CuC₂N₃ (space group Cmcm), Ge atom occupying a N lattice site (next to 1 C), 1 in 24 by BLYP+D3(BJ) => calculated electronic gap between occupied and empty levels 0.291 eV
Al₃B₂P₃As₂ (space group R3m), neutral missing Al atom (next to 4 P), 70-atom cell by HSE => calculated electronic gap between occupied and empty levels 0.000 eV
cubic BaSi₂, As atom occupying a Si lattice site, 1 in 16 by HSEsol => calculated electronic gap between occupied and empty levels 0.000 eV
CaMg2Ti2O7 (space group Imm2), neutral O vacancy (site 4 of 4), 24-atom cell by PBE0 => calculated electronic gap between occupied and empty levels 0.000 eV, total spin moment m_s of the cell 2 μB, largest atomic spin magnetic moment 0.697 μB
orthorhombic CuGeO₃ (space group Pmma), Te atom occupying a Cu lattice site, 1 in 8 by r2SCAN0 (remark: not the ground state) => calculated electronic gap between occupied and empty levels 1.868 eV, total spin moment m_s of the cell 7 μB, largest atomic spin magnetic moment 0.822 μB
ZrNbNO3 (space group P21), neutral N vacancy, 24-atom cell by r2SCAN0 => calculated electronic gap between occupied and empty levels 2.048 eV, total spin moment m_s of the cell 1 μB, largest atomic spin magnetic moment 0.533 μB
InGa₅Sb₆ (space group P2) by AM05 => calculated electronic gap between occupied and empty levels 0.000 eV
2H-WSe₂, Rh atom occupying a W lattice site, 25% Rh by r2SCAN+rVV10 => calculated electronic gap between occupied and empty levels 0.000 eV
chalcopyrite CdGeAs₂ by r2SCAN+D3(BJ)-ATM => calculated electronic gap between occupied and empty levels 0.170 eV
BaCu₃O₄ (space group Cmmm), Li atom occupying a Cu lattice site (site 1 of 2), 16.7% Li by HSEsol (remark: doubtful: the k-mesh, or the interpolation on it, may be too coarse) => calculated electronic gap between occupied and empty levels 0.000 eV
Ca2PbI6 (space group P-31m), neutral H interstitial, 27-atom cell by HSE06+D3(BJ) => calculated electronic gap between occupied and empty levels 1.968 eV, total spin moment m_s of the cell 1 μB, largest atomic spin magnetic moment 0.250 μB
TaTe4 (space group C2/c), Ni substituting for Ta, 1 in 6 by HSE => calculated electronic gap between occupied and empty levels 0.000 eV
Sr₃VSi₂O₈ (space group P3̄m1), Sn atom occupying a Si lattice site, 1 in 6 by BEEF-vdW => calculated electronic gap between occupied and empty levels 0.664 eV
β-InSe (space group P63/mmc), Zr substituting for In, 1 in 16 by HSE06+D3(BJ) => calculated electronic gap between occupied and empty levels 0.000 eV
GeO, Al atom occupying a Ge lattice site in a sheet, 6.25% Al by GGA-PBEsol => calculated electronic gap between occupied and empty levels 0.909 eV
PoSbBr (space group P3m1), Bi atom occupying a Po lattice site, 1 in 9 by GGA-PBEsol => calculated electronic gap between occupied and empty levels 0.000 eV
CsScCdBr₆ (space group P312), Se atom occupying a Br lattice site, 1 in 18 by HISS => calculated electronic gap between occupied and empty levels 2.313 eV, total spin moment m_s of the cell 1 μB, largest atomic spin magnetic moment 0.670 μB
ordered Al₀.₇₅Ga₀.₂₅Sb₀.₇₅As₀.₂₅ (space group R3m), Sn atom occupying a Sb lattice site, 16.7% Sn by GGA-PBEsol => calculated electronic gap between occupied and empty levels 0.000 eV
KNbO₃ (space group P4mm), Cr atom occupying a Nb lattice site, 16.7% Cr by N12 => calculated electronic gap between occupied and empty levels 0.429 eV
CaOF (space group C2/m), N atom occupying an O lattice site, 1 in 8 by r²SCAN => calculated electronic gap between occupied and empty levels 1.266 eV
AgIF₆ (space group Fm3̄m), Pt atom occupying an Ag lattice site, 1 in 4 by DD-r2SCANH => calculated electronic gap between occupied and empty levels 0.000 eV
V2O5 (space group Cc), neutral O vacancy (site 3 of 5), 28-atom cell by LC-ωPBE => calculated electronic gap between occupied and empty levels 7.293 eV, total spin moment m_s of the cell 2 μB, largest atomic spin magnetic moment 0.747 μB
BiBO₃ (space group P2₁/c), Hf atom occupying a Bi lattice site, 1 in 8 by DSH => calculated electronic gap between occupied and empty levels 2.632 eV, total spin moment m_s of the cell 1 μB, largest atomic spin magnetic moment 0.206 μB
K₂Sn₂S₅ (space group C2/c), As atom occupying a S lattice site (site 1 of 3), 1 in 20 by HSE => calculated electronic gap between occupied and empty levels 1.503 eV, total spin moment m_s of the cell 1 μB, largest atomic spin magnetic moment 0.525 μB